When a neutral bismuth interstitial (Biᵢ) in rhombohedral InBiSe₂ [R3m, No. 160] (28-atom simulation cell) is calculated with WC, the theoretical E_LUMO − E_HOMO is 0.000 eV.

When a neutral aluminum-on-arsenic antisite defect (AlAs) (site 2 of 6) in trigonal InGaAl₄As₆ [P3m1, No. 156] (48-atom simulation cell) is calculated with HSE06, the theoretical E_LUMO − E_HOMO is 0.000 eV.

We ran HSE06 on La2ZnVO6 [R-3] and found that its theoretical E_LUMO − E_HOMO is 2.770 eV and its largest single-site spin moment (m_max) is 0.835 μ_B.

We ran PBEsol+D3 on a neutral phosphorus-on-antimony antisite defect (PSb) (site 1 of 2) in triclinic In₇P₅Sb₂ [P1, No. 1] (28-atom simulation cell) and found that its theoretical E_LUMO − E_HOMO is 0.043 eV.

When a tin substitutional on antimony (SnSb) in a sheet of SbSe₂ (sublattice concentration 1/12) is calculated with HSE06 (remark: doubtful: the step to a band edge, which was taken from another method's bands, may not hold here), the theoretical E_LUMO − E_HOMO is 0.000 eV.

We ran HSE06 on Sb substituting for Te (site 1 of 3) in Cd8SSe2Te5 [Pmm2] (1 in 10) and found that its theoretical E_LUMO − E_HOMO is 0.000 eV.

When an antimony substitutional on tungsten (Sb_W) in hexagonal WMo₂VTe₈ [P6̄m2, No. 187] (sublattice concentration 1/4) is calculated with vdW-DF2 (remark: doubtful: the moment doesn't fit the electron count, so bands are partly filled on this k-mesh), the theoretical E_LUMO − E_HOMO is 0.000 eV.

We ran SCAN+rVV10 on a vanadium substitutional on gallium (site 2 of 2) in 3R-GaSe (25% V-doped) (remark: doubtful: the moment doesn't fit the electron count, so bands are partly filled on this k-mesh) and found that its theoretical E_LUMO − E_HOMO is 0.000 eV.

When a neutral Se-on-Ge antisite (site 1 of 4) in SnGe4Se3Te2 [P1] (30-atom cell) is calculated with PBEsol, the theoretical E_LUMO − E_HOMO is 0.000 eV.

We ran HSE06 on half-Heusler GdNiBi and found that its theoretical E_LUMO − E_HOMO is 0.193 eV and its largest single-site spin moment (m_max) is 7.099 μ_B.

When a ruthenium substitutional on vanadium (Ru_V) in shcherbinaite (V₂O₅) (sublattice concentration 1/8) is calculated with DD-RSH-CAM, the theoretical E_LUMO − E_HOMO is 3.385 eV, the cell spin magnetic moment is 1 μ_B and the largest single-site spin moment (m_max) is 0.497 μ_B.

We ran PBEsol+D3(BJ) on monoclinic In₃Ga₂Al₂Sb₇ [Cm, No. 8] and found that its theoretical E_LUMO − E_HOMO is 0.000 eV.